First-principles data

PBE0-D3(BJ) on r2SCAN+rVV10 geometries predicts that the reaction In-O + H2S → In-SH + H-O of one molecule with one In-O bond in vitreous InGaZnO4 (at one 2.19 Å bond picked as typical, with the attacked In bonded to 6 O, and the leaving O to 4 In at angles of 108°, 112° and 139° to the bond) (remark: not checked against measurements; a learned potential made the glass; other bonds change too; the search is unsure in glasses with a metal) has an energy of the molecule beside the bond before it reacts (relative to the free gas and the empty glass) of 2.21 eV.

HSE06 on r2SCAN geometries predicts that an O atom (neighbours In at 2.15 Å (which has 5 O), In at 2.19 Å (6 O), In at 2.19 Å (6 O), In at 2.38 Å (6 O); 3.39 Å from the defect) at an O vacancy holding one H (charge +1; as H on metal; the missing O was bonded to 2 In and 1 Zn; nearest metals Zn at 1.9 Å, In at 2.2 Å, In at 2.6 Å, Zn at 2.7 Å and In at 3.3 Å) in amorphous In-Zn-O with In:Zn = 5:1 (remark: such values missed their lab check; a learned potential made the glass; includes a lasting rearrangement of the glass) has a quadrupole coupling C_Q of ¹⁷O of -1.91 MHz and a field-gradient asymmetry η of 0.20.

rev-vdW-DF2 gives solid Al(hmds)2(C7H13N)H (C7H13N has SMILES C1CN2CCC1CC2) (molecular crystal, space group P-1, 2 formula units per primitive cell, hypothetical packing copied from the Ga analogue) (remark: this method missed its lab check on differences between like compounds; melting and decomposition are ignored; this method overstates metal-organics' vapor pressures, on average over tenfold; this functional's sublimation energies depend on the pseudopotentials) a log10 of the vapor pressure in Pa (25 °C) of -8.7, a log10 of the vapor pressure in Pa (200 °C) of 0.7, a log10 of the vapor pressure in Pa (250 °C) of 2.2, a log10 of the vapor pressure in Pa (300 °C) of 3.5 and a sublimation temperature at a vapor pressure of 1 Torr of 519 K.

HSE predicts that the point defect Ru_i in zinc blende ZnS (F-43m) (in the lowest form on its migration path) (remark: not checked against measurements) has a relaxation volume (charge 0) of 12.1 Å³.

GGA-PBEsol predicts that Ru at the coincidence interface of Rh(111) with bcc Ta(110) (one solute atom per 0.75 nm², matched at 6:5 surface cells, rotated by 19.5°, Ta strained by -0.4% and -2.4%) (remark: not checked against measurements; an idealized interface, with no sites tried inside the Ta) has a segregation energy from a substitutional site in bulk Rh (negative if bound) (most stable site) of 0.05 eV.

rev-vdW-DF2 predicts that the decomposition CCHCHCC* → CHCHC* + C2* on CuAl(001) in its η2 phase (Al/Cu-terminated, axes b < c < a) has a C-C distance in the transition state (breaking bond) of 2.19 Å, a magnitude of the transition state's imaginary frequency (rigid slab) of 247 cm-1, a net Bader charge on the adsorbate in the transition state of -3.80 e and a zero-point correction to the forward barrier of -0.09 eV.

r2SCAN+rVV10 predicts that a Cl atom (bonded to Mo, and to Ta of the surface; Cl-Mo 2.42 Å, Cl-surface Ta 2.40 Å) of intact adsorbed MoOCl4 on distorted cubic TaN(100) without adsorbates (coverage 0.65 per nm²) (remark: the thin slab distorts; the surface is metastable, as it has a lower form; partly dissociated, with a bond stretched by over 18%; at best metastable, as a reacted form is lower) has a height above the adsorbate-free surface's top heavy atom of 1.9 Å.

r²SCAN gives Ta at the Σ19 (331)[1-10] symmetric tilt grain boundary in fcc Cu (one solute atom per 1.11 nm²) (remark: this method missed its lab check) a segregation energy from a substitutional site in bulk Cu (negative if bound) (most stable site) of -0.52 eV.

ωB97M-V//ωB97X-D3(BJ) gives the gas-phase dissociative electron attachment e⁻ + Y(allyl)3 → Y(allyl)2 + allyl⁻ (remark: not checked against measurements) a thermochemical threshold energy at 0 K of 2.75 eV.

r²SCAN predicts that Hf0.5Zr0.5O2 (polar orthorhombic, No. 29) doped with Sc and Mo on 12.5% and 6.25% of the cation sites respectively (stress-free, one quasi-random Hf13Zr13Sc4Mo2O64 cell, uniform polarization reversal with oxygen crossing the cation planes, through Pbcm) (remark: the same calculation in r2SCAN+rVV10 missed its lab check; real films switch at far lower fields) has an intrinsic coercive field from the path's steepest slope (forward) of 17.5 MV/cm and an intrinsic coercive field from the path's steepest slope (backward) of 17.2 MV/cm.

GGA-PBEsol predicts that a single Au adatom on Pt(111) with both in-plane lattice constants reduced by 3% (remark: not checked against measurements; the adatom is partly embedded, or the surface buckles under it; probably depends on the cell's size) has a hopping diffusion barrier in the easiest direction of 0.153 eV.

r2SCAN on HSE06 geometries gives the Sr_Hf-Ta_Hf associate in HfO2 (Pca2_1) (charge 0, spin 1/2, about C1 symmetry, nucleus: Hf with 7 O at 2.01 to 2.31 Å, 2.08 Å from the atom with the most spin) (remark: this charge is never the stable one; the electron may be partly the host's own) a net spin on the atom (in its Voronoi cell) of -0.011 electrons.

B3LYP-D4/C-PCM gives the second intermediate in the aqueous cleavage of the Si-O bond of Si(OSiH3)(OH)2-OSiH3 (a cluster model of SiO2) by water (4 further explicit waters, in pure water, associative path; at this point: adduct) a Si-O distance (bond to the leaving group) of 1.803 Å.

r2SCAN+rVV10 predicts that an IrO2(110)/PbTiO3(001)/IrO2(110) capacitor (P4mm film, O-terminated electrodes) under short-circuit conditions (11 cation planes thick, ending in TiO2, rutile IrO2 strained to fit the film, abrupt single-domain model) (remark: not checked against measurements) has a mean out-of-plane polar cation-anion offset in the bulk of 0.41 Å.

LAK on r2SCAN geometries predicts that an O atom (neighbours Ga at 1.89 Å (which has 3 O), Ga at 1.89 Å (4 O), Ga at 1.97 Å (5 O); 2.98 Å from the defect) at an O vacancy holding one H (charge 0; as H on metal; the missing O was bonded to 3 Ga; nearest metals Ga at 1.8 Å, Ga at 2.3 Å, Ga at 2.8 Å, Ga at 3.1 Å and Ga at 3.6 Å) in amorphous-phase Ga2O3 (remark: not checked against measurements; a learned potential made the glass; this form is never the stable one in HSE06) has an isotropic ¹⁷O hyperfine coupling of -73.0 MHz, a principal ¹⁷O hyperfine value (smallest in size) of -59.0 MHz, a principal ¹⁷O hyperfine value (middle in size) of -59.0 MHz and a principal ¹⁷O hyperfine value (largest in size) of -101 MHz.

TASK on r2SCAN geometries predicts that the F-43m InSb host with carbon incorporated at 3.12% of the antimony lattice positions (4.5×10²⁰ cm⁻³) (periodic array of neutral dopants, at the undoped r2SCAN+rVV10 lattice, no spin-orbit coupling) (remark: not checked against measurements) has a Fermi level below the valence band edge (undoped host with as many holes in rigid bands) of 0.210 eV and a density of states at the Fermi level (undoped host with as many holes in rigid bands) of 3.4e+21 per eV per cm³.

LAK with a full core hole on r2SCAN geometries gives an O atom (neighbours Zn at 2.01 Å (which has 4 O), Zn at 2.02 Å (4 O), In at 2.17 Å (5 O), In at 2.36 Å (5 O); 2.58 Å from the defect) at an O vacancy (charge +2; the missing O was bonded to 2 In and 2 Zn; nearest metals In at 2.4 Å, In at 2.5 Å, Zn at 2.5 Å, Zn at 2.9 Å and Zn at 2.9 Å) in amorphous In-Zn-O with In:Zn = 1:3 (remark: such values missed their lab check; a learned potential made the glass) a shift of the onset of the O K-edge absorption (relative to the same atom without the defect) of -0.31 eV and a shift of the centroid of the O K-edge absorption (relative to the same atom without the defect) of -0.26 eV.

r2SCAN molecular dynamics predicts that one impact of a neutral 35 eV Ar atom on Si0.5Ge0.5(100)-(2×1), with one Cl on each dimer atom (incident along the normal, aimed at a point 0.1 Å from the highest atom, which is Cl, on a line that passes 0.10 Å from Cl 2.0 Å above the top and 0.75 Å from Ge at the top, slab at 0 K, depths below the host's highest atom, negative above it) (remark: one trajectory, not a mean) has a kinetic energy of the slab (at 53.5 fs) of 28.45 eV, a kinetic energy of the slab (at 75.4 fs) of 18.75 eV, a kinetic energy of the slab (at 99.5 fs) of 18.12 eV, a kinetic energy of the slab (at 123.8 fs) of 13.46 eV, a kinetic energy of the slab (at 165.8 fs) of 8.85 eV and a kinetic energy of the slab (at 500.9 fs) of 8.57 eV.

r²SCAN gives vacancy-mediated migration of Mn in Nb4N3 (I4/mmm) (on Nb's site, paired with a vacancy of Nb, rich limits set by the pure elements or spontaneous vacancies, ignoring other compounds) (remark: this method missed its lab check; diffusion in real samples may be far faster) an activation energy of diffusion with equilibrium vacancies (Nb-rich) of 5.03 eV and an activation energy of diffusion with equilibrium vacancies (N-rich) of 3.40 eV.

HSE06 on r2SCAN geometries gives In on Si's site at the Si core of the Frank partial of vacancy type in SiC (P63mc) (4H polytype, Burgers vector 1/4[0001], line along ⟨11-20⟩, fault plane (0001), lowest core structure found, one defect per 12.3 Å of line) (remark: the same calculation in r2SCAN missed its lab check in Si; the clean core has a lower form, which was corrected for) a binding energy to the dislocation (positive if they attract, Fermi level 0.59 eV above the valence band) of 3.91 eV and a binding energy to the dislocation (positive if they attract, Fermi level 2.27 eV above the valence band) of 1.87 eV.

r2SCAN ΔSCF gives an N atom (bonded to 5 Ti at 2.04 to 2.22 Å; 3.7 Å from the defect's centre; in the electrode's outer plane) at La on Si's site (2.9 Å into the amorphous SiO2 from the electrode's outer plane) in a stack of TiN(001)/a-SiO2/TiN(001) (+1.7 O/nm²) (remark: atoms' shifts narrowly missed their lab check; one small model of the interface; atoms move off their sites) a core-level N 1s binding energy (from the Fermi level, calibrated to one measured line) of 396.65 eV and a core-level N 1s binding-energy shift (relative to the mean line inside the electrode without the defect) of -0.58 eV.

rev-vdW-DF2 predicts that the band of the antisymmetric C-H stretch of CH3 bonded to Si (6 modes per cell) at the reacting site after the step O-H* + SiMe3(NMe2) → O-SiMe3* + HNMe2 on saturated GaAs(110) with one Ga–OH bond per topmost Ga and one As–H bond per topmost As (1.4 nm² cell) (remark: not checked against measurements; the product may have lower forms) has an infrared intensity (per cell, field normal to the surface) of 29 km/mol.

r2SCAN+rVV10 predicts that single Co atom on freestanding pristine monolayer ZrS2 in the 1T phase (remark: this method missed its lab check) has an energy relative to bulk Co (at its deepest site) of 0.99 eV.

r2SCAN+rVV10 gives the reaction Sn(NMe2)4 → Sn(NMe2)3* + NMe2* (dissociative adsorption) on bare anatase TiO2(101) (1.16 nm² cell) a highest occupied level of the slab (before the step, relative to vacuum) of -7.86 eV, a lowest unoccupied level of the slab (before the step, relative to vacuum) of -4.97 eV and a change in the cell's outward dipole (with the products adsorbed, from the surface before the step) of 0.82 e Å.

r2SCAN+rVV10 gives a V_O–2F complex near the a-HfO2/monolayer WS2 interface (1.1 Å into the amorphous HfO2 from interface 1) (remark: one site in one model; the defect moves or rebonds away from this site; a lower structure may be missing; not checked against measurements) a passivation reaction energy (negative if exothermic) exchanging atoms with F2 molecules (Fermi level at mid-gap of monolayer WS2) of -7.63 eV and a passivation reaction energy (negative if exothermic) from 2 HF, releasing H2 (Fermi level at mid-gap of monolayer WS2) of -2.00 eV.

rev-vdW-DF2 predicts that single Cs atom on free-standing ML 1H-TaS2 with one empty S column (where it lands) has a shortest Cs-S distance of 3.79 Å.

r²SCAN predicts that C hopping between interstitial positions in cubic GaP (path: the lowest for long-range travel, charge +2) (remark: not checked against measurements) has a lowest principal value of the saddle's elastic dipole less the ground state's orientation average (positive if it expands the crystal) of -4.9 eV, a middle principal value of the saddle's elastic dipole less the ground state's orientation average (positive if it expands the crystal) of 2.3 eV and a highest principal value of the saddle's elastic dipole less the ground state's orientation average (positive if it expands the crystal) of 9.2 eV.

HISS gives an O vacancy with added 2 H near the interface of HfO2 on Ge(001) (0.4 Å into the amorphous HfO2 from interface 1, the upper (001) face of Ge against HfO2) (remark: one site in one model; a metastable level in HSE06; includes a wider rearrangement of the stack; the same calculation in HSE06 missed its lab check) a transition level above valence band of Ge (+1/0) of 0.41 eV.

rev-vdW-DF2 with HSE06 band edges gives Sc on Al's site in Al4Sb3As (P-43m) (an ordered alloy, with the pure elements as reservoirs) (remark: not checked against measurements) a formation energy with Fermi level in mid gap of -0.16 eV and a most stable charge with Fermi level in mid gap of 0.00 e.

HSE06-D3(BJ)//r2SCAN+rVV10 with a CCSD(T) cluster correction predicts that the etch step (*Si)(*SiH)Si(OH)2 + H2O(g) + H2O(g) → (*Si)Si(OH)3 + *SiH2 + H2O(g) (H2O breaking the Si-Si chain bond, with a second H2O as the proton's relay; once the site has reacted with 1 H2O) on Si(110) with a single hydrogen atom chemisorbed on each first-layer silicon atom (1.25 nm² cell) (remark: not checked against measurements) has a co-adsorption energy of both molecules before reaction (negative if bound) of -0.86 eV, a reaction energy (from the separated reactants to the separated products) of -0.38 eV, a reaction energy (from the separated reactants to the adsorbed products, before desorption) of -0.51 eV and a desorption energy of the gaseous product of 0.13 eV.

r2SCAN+rVV10 predicts that a Zr atom (bonded to 3 N, H and 5 C, and to O of the surface) of intact adsorbed ZrCp(NMe2)3 on bare monoclinic ZrO2(-111) (coverage 0.75 per nm²) has a shortest bond length Zr-N of 2.22 Å, a longest bond length Zr-N of 2.34 Å, a bond length Zr-H of 2.30 Å, a shortest bond length Zr-C of 2.60 Å, a longest bond length Zr-C of 2.64 Å and a bond length Zr-O (to the surface) of 2.13 Å.

HSE06 on r2SCAN geometries predicts that Cu_i at the Te core of the interstitial Frank partial dislocation in CdTe (F-43m) (Burgers vector 1/3⟨111⟩, line along ⟨110⟩, fault plane (111), lowest core structure found, one defect per 18.5 Å of line) (remark: the same calculation in r2SCAN missed its lab check in Si; the clean core has a lower form, which was corrected for; the core shifts or is rebuilt, so it depends on the defects' spacing; includes the potential of a charged line, which depends on the cell) has a binding energy to the dislocation (positive if they attract, charge +1) of 1.08 eV.